crystal & case & functional & remark & partial charge of the attacked niobium from Bader analysis [e] & QTAIM charge of the leaving O atom [e] \\
\hline
amorphous Nb2O5 & reaction Nb-O + HF → Nb-F + H-O of one molecule with one Nb-O bond, at one 3.99 Å bond picked for a low transition state, with the attacked Nb bonded to 6 O, and the leaving O to 2 Nb at angles of 55° and 167° to the bond, before the molecule comes & r²SCAN+rVV10 & a learned potential made the glass & 2.81 & -1.05 \\